formula & method & remark & result \\
\hline
protonolysis reaction WBr3F2(g) + HF(g) → WBr2F3(g) + HBr(g) & r²SCAN-D4//ωB97X-D3(BJ) & the same calculation in ωB97M-V missed its lab check on transition metals' reaction enthalpies; strong spin-orbit coupling is left out & ΔH_rxn at 298 K -6.1 kJ mol⁻¹ \\
protonolysis reaction Hf(NH2)3F(g) + NH3(g) → Hf(NH2)4(g) + HF(g) & CCSD(T)//ωB97X-D3(BJ) & the same calculation in ωB97M-V missed its lab check on transition metals' reaction enthalpies & ΔH_rxn at 298 K 117.4 kJ mol⁻¹ \\
the gas-phase protolysis SiH(CH3)(OCH3)2 + CH3OH → SiH(OCH3)3 + CH4 & ωB97M-V//ωB97X-D3(BJ) & - & ΔH_rxn at 298 K -114.7 kJ mol⁻¹; molar Gibbs energy change on reaction at 100 °C and a pressure of 1 bar -105.3 kJ mol⁻¹; molar Gibbs energy change on reaction at 200 °C and a pressure of 1 bar -101.9 kJ mol⁻¹; molar Gibbs energy change on reaction at 300 °C and a pressure of 1 bar -98.3 kJ mol⁻¹; molar Gibbs energy change on reaction at 400 °C and a pressure of 1 bar -94.6 kJ mol⁻¹ \\
gas-phase ligand exchange PtH(MeCp)(CH3)2 + SiH4 → PtH2(MeCp)(CH3) + SiH3CH3 & PW6B95-D3(BJ)//ωB97X-D3(BJ) & not checked against measurements & ΔH_rxn at 298 K -60.0 kJ mol⁻¹ \\